At the r²SCAN level, the (110) surface of Hf2InB2 in Cmmm (12.1 Å film) shows an E_vac − EF of 3.68 eV.

At the rev-vdW-DF2 level, the (010) surface of InGaNAs in Cm (3.7 Å film) (remark: doubtful: it includes the strain energy of another functional's geometry) shows a surface energy γ of 0.34 J m⁻².

According to r²SCAN, tetragonal LaCoC in #131 (remark: doubtful: the k-mesh, or the interpolation on it, may be too coarse) has a density of electronic states g(E) within roughly 0.4 eV on either side of the Fermi level of 0.659 states/eV per atom.

According to optB88-vdW, the (110) cubic LiBa2RuO6 surface in #225 (t_film = 8.5 Å) has a density of electronic states g(E) within roughly 0.2 eV on either side of the Fermi level of 0.504 states/eV per atom, a spin polarization near the Fermi level of 49.80 % and a largest local spin magnetic moment μ_spin of 0.908 μ_B.